DFT results

crystal, system, method, remark, result
bare Ru(0001), "inhibitor layer of pivalic acid (bound by tBuCOOH → C5H9O2* + ½ H2), 1.57 nm² cell", r2SCAN+rVV10, this method missed its lab check on layers' densities and losses, "saturation coverage, until sites run out or further molecules gain over 1.3 eV less than the first 3.8 molecules per nm²"
amorphous HfO2 with 6.7 OH per 100 Å² of surface, "inhibitor layer of methanesulfonic acid (bound by MeSO3H + OH* → CH3SO3* + H2O), 1.19 nm² cell", optB88-vdW//r2SCAN+rVV10, r2SCAN+rVV10 missed its lab check on layers' densities and losses; one patch of a glass that a learned potential made, "saturation coverage, until sites run out or further molecules gain over 1.2 eV less than the first 4.2 molecules per nm²"
bare Mo(110), "inhibitor layer of pivalic acid (bound by tBuCOOH → C5H9O* + O* + ½ H2), 1.54 nm² cell", r2SCAN+rVV10, this method missed its lab check on layers' densities and losses; the first product reacted further, "saturation coverage, until sites run out or further molecules gain over 2.0 eV less than the first 2.6 molecules per nm²"
amorphous SiO2 with 4.1 OH per 100 Å² of surface, "inhibitor layer of pyridine (bound by pyridine → pyridine*), 1.45 nm² cell", r2SCAN+rVV10, this method missed its lab check on layers' densities and losses; one more molecule would fit; one patch of a glass that a learned potential made; the slab has a lower form; this layer may not form, "saturation coverage, until sites run out or further molecules gain over 0.5 eV less than the first 2.1 molecules per nm²"
amorphous Al2O3 with 7.2 OH per nm², "inhibitor layer of trichloro(propyl)silane (bound by Si(nPr)Cl3 + H* → SiC3H7Cl2* + HCl), 1.11 nm² cell", HSE06-D3(BJ)//r2SCAN+rVV10, r2SCAN+rVV10 missed its lab check on layers' densities and losses; one patch of a glass that a learned potential made; the slab has a lower form, "saturation coverage, until sites run out or further molecules gain over 0.8 eV less than the first 2.7 molecules per nm²"
bare W(110), "inhibitor layer of butanethiol (bound by BuSH → C4H9* + S* + ½ H2), 1.48 nm² cell", RPBE//r2SCAN+rVV10, r2SCAN+rVV10 missed its lab check on layers' densities and losses; the first product reacted further; this form may be reached only by further steps, "saturation coverage, until sites run out or further molecules gain over 1.5 eV less than the first 2.7 molecules per nm²"
bare (111) face of copper, "inhibitor layer of pyridine (bound by pyridine → C5H4N* + ½ H2), 1.48 nm² cell", r2SCAN+rVV10, this method missed its lab check on layers' densities and losses; the full layer is unfavourable at 200 °C and 100 Pa, "saturation coverage, until sites run out or further molecules gain over 0.5 eV less than the first 4.7 molecules per nm²"
amorphous Si3N4 with surface densities of 4.3 NH2 and 4.3 NH per nm², "inhibitor layer of trimethoxy(phenyl)silane (bound by SiPh(OMe)3 + H* → SiC8H11O2* + CH4O), 1.16 nm² cell", rev-vdW-DF2//r2SCAN+rVV10, r2SCAN+rVV10 missed its lab check on layers' densities and losses; one patch of a glass that a learned potential made; the slab has a lower form; this layer may not form, "saturation coverage, until sites run out or further molecules gain over 0.5 eV less than the first 1.7 molecules per nm²"
"TiN (100), bare", "inhibitor layer of butylamine (bound by BuNH2 → C4H10N* + ½ H2), 1.78 nm² cell", r2SCAN+rVV10, this method missed its lab check on layers' densities and losses, "saturation coverage, until sites run out or further molecules gain over 0.5 eV less than the first 5.6 molecules per nm²"
"model Ru native oxide: disordered RuO2 overlayer on Ru(0001), 3.8 OH per nm²", "inhibitor layer of acetylacetone (enol) (bound by Hacac + OH* → C5H7O2* + H2O), 1.57 nm² cell", r2SCAN+rVV10, this method missed its lab check on layers' densities and losses; one patch of a glass that a learned potential made; sensitive to the site, "saturation coverage, until sites run out or further molecules gain over 1.2 eV less than the first 2.5 molecules per nm²"